Simulation summary

ion-pair production in the gas phase (e + BBr₂I → BBr₂⁺ + I⁻ + e) by ωB97M-V//ωB97X-D3(BJ) (remark: not checked against measurements) → reaction threshold energy from thermochemistry at 0 K 7.47 eV
gas-phase dissociative ionization e⁻ + SiCl2(SMe) → SiCl2 + SMe⁺ + 2 e⁻ by ωB97M-V//ωB97X-D3(BJ) (remark: not checked against measurements) → reaction threshold energy from thermochemistry at 0 K 10.96 eV
gas-phase ion-pair formation e⁻ + Ir(C5Me5)(C2H4) → Ir(C2H4)⁺ + C5Me5⁻ + e⁻ by r2SCAN-D4//ωB97X-D3(BJ) (remark: not checked against measurements) → reaction threshold energy from thermochemistry at 0 K 10.39 eV
the gas-phase dissociative electron attachment e⁻ + Ta(NtBu)Br2 → TaBr2 + NtBu⁻ by B2GP-PLYP-D3(BJ)//ωB97X-D3(BJ) (remark: not checked against measurements; a ground state's spin is unsure) → reaction threshold energy from thermochemistry at 0 K 6.32 eV
the gas-phase dissociative electron attachment e⁻ + HfCp2Br → HfCpBr⁻ + Cp by ωB97M-V//ωB97X-D3(BJ) (remark: not checked against measurements) → reaction threshold energy from thermochemistry at 0 K 3.91 eV
gas-phase ion-pair formation e⁻ + ReO3(OMe) → ReO2(OMe)⁺ + O⁻ + e⁻ by ωB97M-V//ωB97X-D3(BJ) (remark: not checked against measurements) → reaction threshold energy from thermochemistry at 0 K 13.31 eV
gas-phase dissociative ionization e⁻ + ZrCpMe → ZrCp + CH3⁺ + 2 e⁻ by PBE0-D3(BJ)//ωB97X-D3(BJ) (remark: not checked against measurements; a ground state's spin is unsure) → reaction threshold energy from thermochemistry at 0 K 12.91 eV
the gas-phase dissociative electron attachment e⁻ + SiH2(NEt2)2 → SiH2(NEt2) + NEt2⁻ by PBE0-D3(BJ)//ωB97X-D3(BJ) (remark: not checked against measurements) → reaction threshold energy from thermochemistry at 0 K 3.14 eV
gas-phase dissociative electron attachment e⁻ + Cu(NH2)(acac) → Cu(acac) + NH2⁻, acac: acetylacetonato by PBE0-D3(BJ)//ωB97X-D3(BJ) (remark: not checked against measurements; the double hybrid and the other functionals disagree) → reaction threshold energy from thermochemistry at 0 K 1.94 eV
the gas-phase dissociative ionization e⁻ + SbCl2I → SbClI + Cl⁺ + 2 e⁻ by B2GP-PLYP-D3(BJ)//ωB97X-D3(BJ) (remark: not checked against measurements) → reaction threshold energy from thermochemistry at 0 K 16.12 eV
gas-phase dissociative ionization e⁻ + MeOCH2CH2OMe → CH3OCHCH2OCH3 + H⁺ + 2 e⁻, parent molecule: 1,2-dimethoxyethane by PBE0-D3(BJ)//ωB97X-D3(BJ) → reaction threshold energy from thermochemistry at 0 K 17.45 eV
the gas-phase dissociative ionization e⁻ + ZnCl(OAc) → ZnCl⁺ + OAc + 2 e⁻ by r2SCAN-D4//ωB97X-D3(BJ) (remark: not checked against measurements) → reaction threshold energy from thermochemistry at 0 K 13.15 eV
electron ionization of gaseous Ir(CO)(NH₃) with neutral loss of Ir(CO) to leave NH₃⁺ and 2 free electrons by PBE0-D3(BJ)//ωB97X-D3(BJ) (remark: not checked against measurements) → reaction threshold energy from thermochemistry at 0 K 11.81 eV
gas-phase dissociative electron attachment e⁻ + SiMe3(OEt) → SiMe2(OEt)⁻ + CH3 by CCSD(T)//ωB97X-D3(BJ) (remark: not checked against measurements) → reaction threshold energy from thermochemistry at 0 K 2.97 eV
gas-phase dissociative electron attachment e⁻ + Fe(OH)(Me-amd) → Fe(OH)⁻ + Me-amd, Me-amd: N,N'-dimethylacetamidinato by ωB97M-V//ωB97X-D3(BJ) (remark: not checked against measurements) → reaction threshold energy from thermochemistry at 0 K 2.87 eV
gas-phase ion-pair formation e⁻ + PMe2(NCO) → PMe(NCO)⁺ + CH3⁻ + e⁻ by PBE0-D3(BJ)//ωB97X-D3(BJ) (remark: not checked against measurements) → reaction threshold energy from thermochemistry at 0 K 10.95 eV
SnI + F⁻ channel of DEA to gaseous SnFI by B2GP-PLYP-D3(BJ)//ωB97X-D3(BJ) (remark: not checked against measurements) → reaction threshold energy from thermochemistry at 0 K 1.57 eV
gas-phase EI fragmentation pathway CH₃CCl₃ + e⁻ → CCl₃CH₂ + H⁺ + 2e⁻, parent molecule: 1,1,1-trichloroethane by r2SCAN-D4//ωB97X-D3(BJ) → reaction threshold energy from thermochemistry at 0 K 17.75 eV
the gas-phase dissociative ionization e⁻ + PPhCl2 → PCl2⁺ + Ph + 2 e⁻ by B2GP-PLYP-D3(BJ)//ωB97X-D3(BJ) (remark: not checked against measurements) → reaction threshold energy from thermochemistry at 0 K 12.05 eV
gas-phase dissociative electron attachment e⁻ + TeCl(OMe) → TeCl + OCH3⁻ by B2GP-PLYP-D3(BJ)//ωB97X-D3(BJ) (remark: not checked against measurements) → reaction threshold energy from thermochemistry at 0 K 0.73 eV
gas-phase ion-pair formation e⁻ + Mo(PhEt) → Mo⁻ + PhEt⁺ + e⁻, PhEt: ethylbenzene by ωB97M-V//ωB97X-D3(BJ) (remark: not checked against measurements) → reaction threshold energy from thermochemistry at 0 K 9.18 eV
gas-phase ion-pair formation e⁻ + IrCp(PF3) → Ir(PF3)⁺ + Cp⁻ + e⁻ by PBE0-D3(BJ)//ωB97X-D3(BJ) (remark: not checked against measurements; a ground state's spin is unsure) → reaction threshold energy from thermochemistry at 0 K 9.78 eV
gas-phase electron-impact dissociative ionization e + SbH₂(SH) → SbH(SH)⁺ + H + 2e by r2SCAN-D4//ωB97X-D3(BJ) (remark: not checked against measurements) → reaction threshold energy from thermochemistry at 0 K 10.43 eV
the gas-phase dissociative ionization e⁻ + BCl3(OH2) → BCl2(OH2) + Cl⁺ + 2 e⁻ by PBE0-D3(BJ)//ωB97X-D3(BJ) (remark: not checked against measurements) → reaction threshold energy from thermochemistry at 0 K 17.84 eV
gas-phase dissociative electron attachment e⁻ + BMeBr → BBr + CH3⁻ by ωB97M-V//ωB97X-D3(BJ) (remark: not checked against measurements) → reaction threshold energy from thermochemistry at 0 K 2.75 eV
gas-phase dissociative ionization e⁻ + nBuNH2 → nPr⁺ (rearranged) + CH2NH2 + 2 e⁻, parent molecule: butylamine by ωB97M-V//ωB97X-D3(BJ) → reaction threshold energy from thermochemistry at 0 K 10.50 eV
gas-phase Ni(CO)(PH₃)⁺ production via e⁻ + Ni(CO)₂(PH₃) → Ni(CO)(PH₃)⁺ + CO + 2e⁻ by B2GP-PLYP-D3(BJ)//ωB97X-D3(BJ) (remark: not checked against measurements; the double hybrid and the other functionals disagree) → reaction threshold energy from thermochemistry at 0 K 9.90 eV
the gas-phase ion-pair formation e⁻ + HfCl2(NMe2)2 → HfCl2(NMe2)⁺ + NMe2⁻ + e⁻ by PBE0-D3(BJ)//ωB97X-D3(BJ) (remark: not checked against measurements) → reaction threshold energy from thermochemistry at 0 K 10.41 eV
gas-phase electron-impact dissociative ionization e + TiHCl₂ → TiHCl⁺ + Cl + 2e by B2GP-PLYP-D3(BJ)//ωB97X-D3(BJ) (remark: not checked against measurements) → reaction threshold energy from thermochemistry at 0 K 12.47 eV
the gas-phase dissociative electron attachment e⁻ + MoHF5 → MoF5 + H⁻ by B2GP-PLYP-D3(BJ)//ωB97X-D3(BJ) (remark: not checked against measurements) → reaction threshold energy from thermochemistry at 0 K 0.58 eV
HOCHCH₂OH + H⁻ channel of DEA to gaseous HOCH₂CH₂OH, parent molecule: ethylene glycol by B2GP-PLYP-D3(BJ)//ωB97X-D3(BJ) (remark: not checked against measurements) → reaction threshold energy from thermochemistry at 0 K 3.40 eV
the gas-phase dissociative ionization e⁻ + ZrF4(py) → ZrF4 + pyridine⁺ + 2 e⁻, py: pyridine by PBE0-D3(BJ)//ωB97X-D3(BJ) (remark: not checked against measurements) → reaction threshold energy from thermochemistry at 0 K 9.96 eV